| Crystal | Symmetry | Case | Theory | Shortest Ba–F bond length at peak stress among bonds present in the unstrained crystal [Å] | Length of the longest original Ba–F bond at the stress maximum [Å] | d_min(F–F) at peak stress (neighbor pairs of the unstrained lattice) [Å] | max. F-F interatomic distance at max. stress (zero-strain neighbor list) [Å] |
|---|---|---|---|---|---|---|---|
| barium fluoride (BaF2) | Fm-3m, No. 225 | fluorite-type structure, in tension along [111], other stresses relaxed | r2SCAN | 2.66 | 3.07 | 3.18 | 3.21 |